Crystal	Symmetry	Case	Functional	Result
Ag2RhCl6	R-3	-	DFT (LDA)	V/N 20 Å^3/atom
In2Al3P4Sb	Cm	(010) surface, 4.1 Å film	DFT-HSE06	surface formation energy 0.6 J/m2
Mn5FeNi4	P4/m, #83	neutral manganese-on-nickel antisite (Mn_Ni), 30-atom cell, from the pure elements	MACE-MPA-0 (machine-learned potential)	defect formation enthalpy ΔHf 0.4 eV
6R-tantalum diselenide	-	substitutional antimony impurity at the selenium site (Sb_Se) (site 2 of 4), 1 in 16	r²SCAN+D3(BJ)	substitutional energy 2.3 eV